First-principles data

1. rhombohedral ordered Mg0.75Zn0.25Ge2 (R-3m, #166): MACE-MPA-0 (machine-learned potential) elastic stiffness coefficient c44 13.12 GPa, Poisson's ratio (Voigt–Reuss–Hill average) 0.363, longitudinal sound velocity vl (polycrystalline) 3.952 km/s, speed of sound (shear waves, polycrystal) 1.831 km/s, Debye temperature (elastic) 222.8 K
2. Cd5S4Te (R3m): PET-MAD-S 1.6 (machine-learned potential) elastic stiffness coefficient c44 12.96 GPa, Poisson's ratio (Voigt–Reuss–Hill average) 0.376, longitudinal sound velocity vl (polycrystalline) 3.848 km/s, speed of sound (shear waves, polycrystal) 1.718 km/s, Debye temperature (elastic) 192.1 K
3. trigonal ordered In1.5Ga0.5BSb3 (P3m1, #156): PET-OMat-S+D3(BJ) (machine-learned potential) elastic stiffness coefficient c44 15.50 GPa, Poisson's ratio (Voigt–Reuss–Hill average) 0.332, hardness (Vickers, empirical estimate) 2.868 GPa, longitudinal sound velocity vl (polycrystalline) 3.599 km/s, speed of sound (shear waves, polycrystal) 1.806 km/s, Debye temperature (elastic) 199.3 K
4. Cs2PdCuCl6 (I4/mmm): SevenNet-l3i5 (machine-learned potential) (remark: doubtful: the cell is unstable against strain in DFT) elastic stiffness coefficient c44 8.53 GPa, Poisson's ratio (Voigt–Reuss–Hill average) 0.294, longitudinal sound velocity vl (polycrystalline) 2.571 km/s, speed of sound (shear waves, polycrystal) 1.389 km/s, Debye temperature (elastic) 150.9 K
5. tetragonal W2IrNi (P4/mmm, #123): PET-OMAD-S (machine-learned potential) elastic stiffness coefficient c44 186.0 GPa, Poisson's ratio (Voigt–Reuss–Hill average) 0.295, longitudinal sound velocity vl (polycrystalline) 5.107 km/s, speed of sound (shear waves, polycrystal) 2.752 km/s, Debye temperature (elastic) 380.5 K
6. Ag3PS4 (I-42m): PET-OMAD-S (machine-learned potential) elastic stiffness coefficient c44 18.72 GPa, Poisson's ratio (Voigt–Reuss–Hill average) 0.391, longitudinal sound velocity vl (polycrystalline) 4.186 km/s, speed of sound (shear waves, polycrystal) 1.770 km/s, Debye temperature (elastic) 216.6 K
7. tetragonal BaLaIr2Ge2 (P4mm, #99): PET-OMAD-S (machine-learned potential) elastic stiffness coefficient c44 28.56 GPa, Poisson's ratio (Voigt–Reuss–Hill average) 0.243, longitudinal sound velocity vl (polycrystalline) 3.542 km/s, speed of sound (shear waves, polycrystal) 2.063 km/s, Debye temperature (elastic) 235.1 K
8. rhombohedral zinc zirconate (ZnZrO3) (R3c, #161): rigid-ion Morse (force field) elastic stiffness coefficient c44 111.5 GPa, Poisson's ratio (Voigt–Reuss–Hill average) 0.268, longitudinal sound velocity vl (polycrystalline) 7.280 km/s, speed of sound (shear waves, polycrystal) 4.097 km/s, Debye temperature (elastic) 600.6 K
9. trigonal CsZnInF6 (P312, #149): SevenNet-l3i5 (machine-learned potential) elastic stiffness coefficient c44 9.73 GPa, Poisson's ratio (Voigt–Reuss–Hill average) 0.328, longitudinal sound velocity vl (polycrystalline) 3.343 km/s, speed of sound (shear waves, polycrystal) 1.692 km/s, Debye temperature (elastic) 208.2 K
10. rhombohedral Sn8Si7C (R3m, #160): PET-OMAD-S (machine-learned potential) elastic stiffness coefficient c44 21.08 GPa, Poisson's ratio (Voigt–Reuss–Hill average) 0.312, hardness (Vickers, empirical estimate) 3.960 GPa, longitudinal sound velocity vl (polycrystalline) 4.500 km/s, speed of sound (shear waves, polycrystal) 2.353 km/s, Debye temperature (elastic) 266.7 K
11. rhombohedral YNiAgZn (R3m, #160): SevenNet-l3i5 (machine-learned potential) elastic stiffness coefficient c44 32.13 GPa, Poisson's ratio (Voigt–Reuss–Hill average) 0.362, longitudinal sound velocity vl (polycrystalline) 3.954 km/s, speed of sound (shear waves, polycrystal) 1.841 km/s, Debye temperature (elastic) 232.6 K
12. trigonal Sn2SiGe3 (P3m1, #156): PET-OMat-S (machine-learned potential) elastic stiffness coefficient c44 29.23 GPa, Poisson's ratio (Voigt–Reuss–Hill average) 0.238, hardness (Vickers, empirical estimate) 4.820 GPa, longitudinal sound velocity vl (polycrystalline) 4.352 km/s, speed of sound (shear waves, polycrystal) 2.551 km/s, Debye temperature (elastic) 279.7 K
13. trigonal Cs3FCl2 (P-3m1, #164): SevenNet-0 (machine-learned potential) elastic stiffness coefficient c44 7.90 GPa, Poisson's ratio (Voigt–Reuss–Hill average) 0.350, longitudinal sound velocity vl (polycrystalline) 2.481 km/s, speed of sound (shear waves, polycrystal) 1.192 km/s, Debye temperature (elastic) 118.5 K
14. rhombohedral Ta5Nb2 (R-3m, #166): PET-OMAD-S (machine-learned potential) elastic stiffness coefficient c44 20.63 GPa, Poisson's ratio (Voigt–Reuss–Hill average) 0.439, longitudinal sound velocity vl (polycrystalline) 3.641 km/s, speed of sound (shear waves, polycrystal) 1.200 km/s, Debye temperature (elastic) 156.2 K
15. tetragonal MgBeGe2As4 (I-4, #82): PET-OMAD-S (machine-learned potential) elastic stiffness coefficient c44 39.93 GPa, ω_max(Γ) of the simulation cell 486.0 1/cm, Poisson's ratio (Voigt–Reuss–Hill average) 0.286, longitudinal sound velocity vl (polycrystalline) 4.769 km/s, speed of sound (shear waves, polycrystal) 2.612 km/s, Debye temperature (elastic) 309.2 K
16. RbKCsRhH6 (P3m1): PET-OMAD-S (machine-learned potential) elastic stiffness coefficient c44 9.69 GPa, Poisson's ratio (Voigt–Reuss–Hill average) 0.209, longitudinal sound velocity vl (polycrystalline) 2.809 km/s, speed of sound (shear waves, polycrystal) 1.703 km/s, Debye temperature (elastic) 199.8 K